Relaxed structures from a DFT study of Hf on Si's site at the perfect 60° dislocation in Si (Fd-3m)

They can include metastable forms and reference structures, such as a clean host or a free molecule. Learned potentials proposed many of the starting structures, and made any amorphous part.

The defect in the dipole's cell (HfSi575), relaxed in r2SCAN:
576
Lattice="18.2425 -18.9558 -1.0481 21.6862 18.9558 0.6063 0 0 15.3992" pbc="T T T"
Si 23.827 -0.412 -0.182
Si 25.963 0.44 -0.193
Si 17.627 -2.766 -0.061
Si 19.82 -16.199 0.007
Si 22.106 -15.401 0.021
Si 22.259 -5.928 0.049
Si 15.477 -3.6 0.007
Si 22.107 -3.564 -0.033
Si 24.317 -2.747 -0.014
Si 15.48 -15.431 0.064
Si 15.635 -13.08 0.133
Si 22.272 -13.034 0.07
Si 24.546 -12.271 0.111
Si 17.841 -12.25 0.087
Si 17.888 -9.891 0.105
Si 24.59 -9.877 0.108
Si 20.099 -9.087 0.081
Si 13.5 -6.833 0.144
Si 20.048 -6.724 0.05
Si 26.841 -6.652 0.122
Si 15.641 -5.952 0.086
Si 29.094 -3.305 0.14
Si 11.299 -3.181 0.142
Si 13.54 -9.151 0.173
Si 26.845 -9.077 0.167
Si 29.093 -5.758 0.186
Si 11.342 -9.88 0.34
Si 31.536 -2.631 0.349
Si 10.894 -0.933 0.33
Si 32.228 -0.322 0.444
Si 9.128 -6.142 0.48
Si 38.793 -0.422 0.509
Si 34.502 0.403 0.513
Si 6.913 -6.783 0.602
Si 9.144 -3.856 0.586
Si 34.946 2.737 0.727
Si 5.009 -2.726 0.753
Si 30.793 3.843 0.894
Si 33.024 6.771 0.877
Si 5.444 -0.397 0.968
Si 7.717 0.316 1.037
Si 1.144 0.415 0.971
Si 30.809 6.129 0.999
Si 8.403 2.623 1.133
Si 28.597 9.867 1.139
Si 29.045 0.916 1.151
Si 28.638 3.164 1.339
Si 10.842 3.29 1.341
Si 10.841 5.743 1.296
Si 26.44 6.818 1.336
Si 13.079 9.062 1.314
Si 26.398 9.136 1.307
Si 24.338 13.117 1.346
Si 17.653 5.88 1.433
Si 24.301 5.93 1.395
Si 13.094 6.634 1.36
Hf 19.845 9.041 1.408
Si 15.332 9.867 1.372
Si 22.249 9.988 1.352
Si 15.384 12.261 1.37
Si 22.137 12.314 1.392
Si 17.657 13.027 1.411
Si 24.48 15.455 1.416
Si 15.605 2.701 1.496
Si 22.315 2.732 1.543
Si 17.807 3.521 1.514
Si 24.461 3.576 1.475
Si 19.93 6.452 1.453
Si 17.827 15.395 1.46
Si 20.116 16.191 1.473
Si 13.971 -0.469 1.675
Si 20.54 -0.418 1.728
Si 16.11 0.37 1.664
Si 22.72 0.393 1.735
Si 27.185 -0.295 1.756
Si 18.756 -15.398 1.944
Si 18.757 -3.571 1.88
Si 25.545 -3.503 1.943
Si 14.374 -2.816 1.927
Si 20.941 -2.765 1.87
Si 16.519 -16.235 1.967
Si 18.927 -13.038 2.001
Si 21.166 -12.238 1.996
Si 21.217 -9.871 2.005
Si 16.794 -9.098 2.035
Si 23.454 -9.082 2.022
Si 16.737 -6.746 2.011
Si 23.419 -6.703 1.985
Si 18.921 -5.931 1.967
Si 25.653 -5.887 2.023
Si 12.362 -3.912 2.046
Si 27.785 -2.609 2
Si 14.575 -12.261 2.066
Si 14.611 -9.925 2.094
Si 27.968 -9.923 2.111
Si 30.225 -6.62 2.136
Si 12.434 -6.193 2.121
Si 32.514 -5.877 2.245
Si 10.238 -9.163 2.303
Si 32.636 -3.49 2.281
Si 34.983 -2.754 2.347
Si 31.168 0.714 2.265
Si 10.229 -6.863 2.365
Si 35.498 -0.424 2.434
Si 8.127 -2.951 2.547
Si 37.769 0.384 2.453
Si 5.866 -5.963 2.551
Si 5.94 -3.635 2.647
Si 33.954 3.617 2.668
Si 10.847 -0.9 2.776
Si 31.751 2.938 2.76
Si 34.055 5.947 2.773
Si 2.189 -0.391 2.898
Si 4.479 0.409 2.936
Si 8.569 -0.669 2.958
Si 4.952 2.745 2.994
Si 29.716 6.828 2.975
Si 29.7 9.131 3.034
Si 7.299 3.465 3.059
Si 7.418 5.856 3.093
Si 27.551 6.049 3.242
Si 9.707 6.597 3.197
Si 11.953 9.902 3.222
Si 25.327 9.933 3.241
Si 12.147 2.622 3.323
Si 14.285 5.874 3.307
Si 16.52 6.69 3.35
Si 23.194 6.718 3.317
Si 16.427 9.073 3.334
Si 23.158 9.078 3.309
Si 25.345 12.263 3.258
Si 21.017 13.041 3.334
Si 25.56 2.793 3.419
Si 14.393 3.489 3.385
Si 27.645 3.723 3.371
Si 21.037 5.838 3.412
Si 18.759 12.28 3.357
Si 21.19 15.4 3.39
Si 23.436 16.229 3.371
Si 12.69 0.303 3.503
Si 18.991 2.739 3.462
Si 21.196 3.497 3.479
Si 18.607 9.939 3.495
Si 17.221 -0.432 3.633
Si 19.384 0.393 3.624
Si 23.93 -0.4 3.684
Si 26.094 0.485 3.685
Si 22.11 -3.558 3.816
Si 17.635 -2.773 3.797
Si 24.326 -2.746 3.838
Si 19.82 -16.194 3.859
Si 15.465 -15.43 3.899
Si 22.103 -15.393 3.87
Si 22.269 -13.029 3.919
Si 17.839 -12.251 3.934
Si 20.099 -9.086 3.928
Si 20.049 -6.721 3.896
Si 15.64 -5.959 3.941
Si 22.262 -5.925 3.897
Si 15.488 -3.605 3.852
Si 11.223 -3 3.856
Si 15.629 -13.076 3.97
Si 24.543 -12.267 3.958
Si 17.888 -9.891 3.953
Si 24.588 -9.875 3.956
Si 26.843 -9.078 4.016
Si 13.512 -6.873 4.048
Si 26.837 -6.653 3.97
Si 29.086 -5.762 4.031
Si 29.079 -3.312 3.981
Si 13.544 -9.183 4.052
Si 11.338 -9.903 4.195
Si 31.502 -2.637 4.188
Si 32.057 -0.3 4.205
Si 9.139 -6.096 4.318
Si 34.401 0.414 4.322
Si 6.926 -6.755 4.445
Si 9.137 -3.797 4.411
Si 38.804 -0.424 4.366
Si 5.016 -2.746 4.62
Si 34.922 2.739 4.559
Si 33.014 6.745 4.735
Si 1.133 0.423 4.817
Si 30.801 3.785 4.769
Si 5.535 -0.421 4.857
Si 30.801 6.084 4.862
Si 7.88 0.289 4.975
Si 8.431 2.625 4.993
Si 28.614 9.893 4.987
Si 26.429 6.857 5.133
Si 26.413 9.169 5.137
Si 10.854 3.295 5.201
Si 10.844 5.745 5.151
Si 24.3 5.94 5.24
Si 13.092 6.634 5.212
Si 13.058 9.059 5.178
Si 15.302 9.861 5.244
Si 22.045 9.882 5.225
Si 22.098 12.243 5.247
Si 15.387 12.257 5.225
Si 24.31 13.067 5.209
Si 15.611 2.721 5.343
Si 28.716 2.984 5.325
Si 24.451 3.582 5.332
Si 17.671 5.903 5.287
Si 19.885 6.694 5.289
Si 19.836 9.065 5.291
Si 17.654 13.054 5.281
Si 17.825 15.411 5.324
Si 24.473 15.422 5.28
Si 20.115 16.194 5.325
Si 22.317 2.715 5.408
Si 17.827 3.534 5.367
Si 13.844 -0.505 5.498
Si 16.011 0.373 5.499
Si 20.553 -0.42 5.559
Si 22.725 0.383 5.563
Si 18.761 -3.575 5.735
Si 20.943 -2.767 5.72
Si 27.248 -0.321 5.679
Si 16.504 -16.229 5.811
Si 18.747 -15.4 5.793
Si 21.162 -12.241 5.847
Si 23.414 -6.708 5.836
Si 18.93 -5.933 5.818
Si 12.293 -3.739 5.809
Si 25.541 -3.512 5.797
Si 14.38 -2.813 5.764
Si 18.922 -13.04 5.851
Si 14.593 -12.274 5.921
Si 21.212 -9.873 5.855
Si 16.801 -9.096 5.886
Si 23.449 -9.087 5.872
Si 16.746 -6.742 5.862
Si 12.389 -6.063 5.938
Si 25.648 -5.894 5.875
Si 27.786 -2.64 5.859
Si 14.631 -9.949 5.953
Si 27.96 -9.919 5.965
Si 30.223 -6.612 5.985
Si 10.247 -9.144 6.146
Si 32.513 -5.866 6.09
Si 32.634 -3.473 6.123
Si 10.223 -6.841 6.205
Si 34.977 -2.736 6.197
Si 31.369 0.658 6.222
Si 35.456 -0.403 6.25
Si 37.747 0.391 6.285
Si 5.883 -5.957 6.406
Si 8.187 -2.95 6.42
Si 29.091 0.883 6.405
Si 5.983 -3.627 6.511
Si 33.998 3.629 6.531
Si 31.813 2.939 6.633
Si 34.073 5.953 6.628
Si 2.168 -0.392 6.727
Si 4.438 0.417 6.746
Si 4.949 2.748 6.835
Si 29.709 6.849 6.815
Si 8.77 -0.726 6.915
Si 7.297 3.478 6.9
Si 7.415 5.864 6.938
Si 29.71 9.149 6.879
Si 9.704 6.603 7.046
Si 27.575 3.892 7.136
Si 27.505 6.174 7.06
Si 23.143 9.085 7.141
Si 11.943 9.907 7.078
Si 25.329 9.912 7.085
Si 25.363 12.249 7.114
Si 12.151 2.591 7.181
Si 14.392 3.481 7.238
Si 14.28 5.867 7.159
Si 21.016 5.908 7.218
Si 16.514 6.685 7.197
Si 23.199 6.73 7.168
Si 16.473 9.065 7.159
Si 18.715 9.854 7.196
Si 18.768 12.227 7.185
Si 21.008 13.029 7.18
Si 21.18 15.39 7.236
Si 23.418 16.226 7.213
Si 18.998 2.743 7.313
Si 25.564 2.791 7.257
Si 21.184 3.545 7.304
Si 17.222 -0.421 7.447
Si 12.754 0.278 7.426
Si 23.83 -0.418 7.527
Si 19.399 0.396 7.455
Si 25.963 0.44 7.509
Si 17.628 -2.763 7.639
Si 19.819 -16.2 7.707
Si 22.105 -15.403 7.72
Si 22.259 -5.929 7.749
Si 15.479 -3.598 7.707
Si 22.107 -3.564 7.667
Si 24.318 -2.75 7.689
Si 15.48 -15.427 7.764
Si 15.635 -13.078 7.833
Si 22.27 -13.035 7.769
Si 24.543 -12.272 7.81
Si 17.841 -12.248 7.786
Si 17.888 -9.89 7.805
Si 24.583 -9.878 7.807
Si 20.099 -9.087 7.781
Si 13.502 -6.832 7.843
Si 20.047 -6.724 7.75
Si 26.839 -6.652 7.821
Si 15.642 -5.95 7.786
Si 29.092 -3.303 7.839
Si 11.299 -3.179 7.841
Si 13.546 -9.149 7.872
Si 26.834 -9.077 7.866
Si 29.09 -5.757 7.885
Si 11.349 -9.88 8.039
Si 31.532 -2.628 8.048
Si 10.893 -0.931 8.03
Si 32.227 -0.319 8.143
Si 9.129 -6.141 8.18
Si 38.792 -0.421 8.209
Si 34.498 0.415 8.214
Si 6.915 -6.783 8.301
Si 9.145 -3.856 8.286
Si 34.945 2.745 8.427
Si 4.99 -2.746 8.453
Si 30.795 3.843 8.594
Si 33.026 6.771 8.577
Si 5.434 -0.411 8.667
Si 7.709 0.31 8.737
Si 1.143 0.414 8.671
Si 30.812 6.128 8.698
Si 29.046 0.915 8.85
Si 8.399 2.619 8.832
Si 28.6 9.867 8.838
Si 28.642 3.163 9.038
Si 10.841 3.288 9.041
Si 10.838 5.741 8.995
Si 26.438 6.818 9.036
Si 13.079 9.06 9.014
Si 26.4 9.137 9.005
Si 24.302 13.069 9.046
Si 17.677 5.91 9.133
Si 24.296 5.936 9.094
Si 13.091 6.633 9.059
Si 19.889 6.706 9.134
Si 19.838 9.07 9.101
Si 15.337 9.862 9.073
Si 22.049 9.878 9.073
Si 22.096 12.238 9.093
Si 15.387 12.258 9.07
Si 17.662 13.023 9.112
Si 24.457 15.421 9.116
Si 15.623 2.724 9.195
Si 22.313 2.741 9.244
Si 17.832 3.544 9.215
Si 24.461 3.582 9.175
Si 17.828 15.395 9.16
Si 20.115 16.192 9.173
Si 13.977 -0.458 9.374
Si 20.541 -0.417 9.428
Si 16.116 0.387 9.363
Si 22.719 0.398 9.436
Si 27.187 -0.295 9.456
Si 18.755 -15.397 9.643
Si 18.757 -3.57 9.58
Si 25.547 -3.508 9.643
Si 14.378 -2.808 9.626
Si 20.941 -2.764 9.57
Si 16.519 -16.233 9.667
Si 18.927 -13.038 9.7
Si 21.165 -12.238 9.695
Si 21.215 -9.871 9.706
Si 16.796 -9.097 9.736
Si 23.452 -9.083 9.723
Si 16.738 -6.744 9.711
Si 23.418 -6.703 9.685
Si 18.922 -5.93 9.667
Si 25.653 -5.89 9.723
Si 12.366 -3.906 9.745
Si 27.784 -2.61 9.7
Si 14.575 -12.26 9.766
Si 14.613 -9.924 9.795
Si 27.959 -9.924 9.805
Si 30.223 -6.619 9.833
Si 12.438 -6.188 9.821
Si 32.514 -5.876 9.941
Si 10.246 -9.161 9.999
Si 32.634 -3.488 9.978
Si 34.978 -2.744 10.036
Si 31.168 0.715 9.966
Si 10.233 -6.862 10.064
Si 35.496 -0.416 10.13
Si 5.867 -5.962 10.249
Si 8.126 -2.951 10.245
Si 37.767 0.387 10.151
Si 5.939 -3.635 10.346
Si 33.954 3.62 10.37
Si 10.847 -0.897 10.474
Si 31.752 2.939 10.461
Si 34.055 5.949 10.474
Si 2.188 -0.396 10.596
Si 4.477 0.406 10.635
Si 8.569 -0.669 10.657
Si 4.951 2.743 10.692
Si 29.719 6.828 10.673
Si 29.711 9.131 10.727
Si 7.297 3.464 10.758
Si 7.416 5.854 10.792
Si 27.553 6.047 10.939
Si 9.704 6.596 10.896
Si 11.941 9.903 10.91
Si 25.313 9.937 10.923
Si 12.149 2.623 11.021
Si 14.283 5.875 11.005
Si 16.518 6.691 11.043
Si 23.191 6.727 11.019
Si 16.476 9.071 11.007
Si 23.139 9.083 10.991
Si 18.72 9.858 11.007
Si 18.772 12.231 11.035
Si 25.346 12.263 10.956
Si 21.013 13.032 11.027
Si 25.562 2.794 11.116
Si 14.396 3.492 11.084
Si 21.179 3.55 11.147
Si 27.648 3.722 11.069
Si 21.009 5.911 11.064
Si 21.188 15.393 11.086
Si 23.433 16.222 11.069
Si 12.691 0.305 11.202
Si 18.994 2.744 11.162
Si 17.223 -0.426 11.33
Si 19.387 0.397 11.324
Si 23.934 -0.406 11.377
Si 26.095 0.485 11.383
Si 22.11 -3.558 11.515
Si 17.636 -2.769 11.495
Si 24.329 -2.75 11.536
Si 19.82 -16.194 11.557
Si 15.464 -15.43 11.6
Si 22.103 -15.393 11.569
Si 22.269 -13.029 11.618
Si 17.839 -12.251 11.634
Si 20.099 -9.086 11.629
Si 20.049 -6.722 11.596
Si 15.641 -5.957 11.641
Si 22.262 -5.925 11.597
Si 15.489 -3.602 11.551
Si 11.223 -2.998 11.554
Si 15.629 -13.076 11.671
Si 24.543 -12.268 11.658
Si 17.888 -9.891 11.654
Si 24.588 -9.876 11.656
Si 26.843 -9.078 11.715
Si 13.513 -6.872 11.748
Si 26.837 -6.654 11.67
Si 29.087 -5.763 11.73
Si 29.079 -3.313 11.681
Si 13.544 -9.182 11.753
Si 11.339 -9.903 11.896
Si 31.502 -2.637 11.887
Si 32.057 -0.301 11.905
Si 9.141 -6.095 12.016
Si 34.401 0.414 12.022
Si 6.928 -6.754 12.141
Si 9.139 -3.796 12.109
Si 38.804 -0.424 12.062
Si 5.016 -2.746 12.319
Si 34.922 2.738 12.26
Si 33.014 6.745 12.436
Si 1.133 0.423 12.514
Si 30.801 3.785 12.47
Si 5.535 -0.421 12.557
Si 30.801 6.084 12.561
Si 7.88 0.289 12.674
Si 8.431 2.625 12.692
Si 28.621 9.893 12.672
Si 10.843 5.745 12.849
Si 26.43 6.857 12.828
Si 26.423 9.168 12.809
Si 10.854 3.295 12.898
Si 24.301 5.94 12.938
Si 13.092 6.634 12.908
Si 13.057 9.06 12.85
Si 19.838 9.067 12.917
Si 15.299 9.861 12.902
Si 22.05 9.883 12.923
Si 22.1 12.243 12.943
Si 15.387 12.257 12.92
Si 17.656 13.051 12.947
Si 24.311 13.067 12.907
Si 15.611 2.722 13.042
Si 28.717 2.984 13.024
Si 24.451 3.582 13.027
Si 17.672 5.904 12.982
Si 19.885 6.698 12.985
Si 17.826 15.409 12.999
Si 24.473 15.422 12.979
Si 20.115 16.194 13.018
Si 22.315 2.72 13.068
Si 17.827 3.536 13.065
Si 13.844 -0.504 13.197
Si 16.011 0.374 13.198
Si 22.724 0.385 13.243
Si 20.553 -0.419 13.258
Si 18.761 -3.575 13.433
Si 20.944 -2.766 13.419
Si 27.249 -0.322 13.378
Si 16.504 -16.231 13.51
Si 18.748 -15.401 13.492
Si 21.163 -12.241 13.547
Si 23.415 -6.708 13.536
Si 18.93 -5.933 13.518
Si 12.293 -3.739 13.508
Si 25.542 -3.514 13.496
Si 14.38 -2.812 13.463
Si 18.923 -13.041 13.55
Si 14.593 -12.275 13.621
Si 21.214 -9.874 13.556
Si 16.8 -9.096 13.586
Si 23.452 -9.087 13.573
Si 16.746 -6.742 13.561
Si 12.388 -6.064 13.637
Si 25.65 -5.895 13.575
Si 27.788 -2.641 13.559
Si 14.629 -9.95 13.654
Si 27.968 -9.918 13.66
Si 30.225 -6.613 13.683
Si 10.241 -9.144 13.844
Si 32.513 -5.867 13.786
Si 32.636 -3.475 13.821
Si 10.222 -6.841 13.904
Si 34.982 -2.748 13.886
Si 35.459 -0.412 13.945
Si 31.369 0.657 13.923
Si 37.748 0.388 13.983
Si 5.887 -5.955 14.104
Si 8.19 -2.949 14.118
Si 29.091 0.883 14.105
Si 5.987 -3.624 14.209
Si 33.998 3.626 14.233
Si 31.812 2.939 14.334
Si 34.072 5.952 14.329
Si 2.169 -0.387 14.425
Si 4.439 0.421 14.445
Si 4.951 2.751 14.534
Si 29.708 6.85 14.513
Si 8.772 -0.725 14.614
Si 7.299 3.48 14.599
Si 7.417 5.866 14.637
Si 29.703 9.15 14.575
Si 9.706 6.604 14.745
Si 18.6 9.924 14.713
Si 27.573 3.892 14.834
Si 27.503 6.174 14.757
Si 16.418 9.066 14.827
Si 23.19 9.083 14.811
Si 11.954 9.907 14.768
Si 25.365 9.912 14.761
Si 25.368 12.253 14.81
Si 12.149 2.59 14.879
Si 14.389 3.478 14.936
Si 14.28 5.866 14.857
Si 21.04 5.856 14.881
Si 16.514 6.685 14.89
Si 23.206 6.725 14.87
Si 18.758 12.268 14.865
Si 21.012 13.036 14.873
Si 21.181 15.395 14.932
Si 23.42 16.232 14.911
Si 18.995 2.742 15.012
Si 25.562 2.79 14.954
Si 21.197 3.508 14.977
Si 17.221 -0.425 15.145
Si 12.753 0.276 15.125
Si 19.398 0.394 15.155
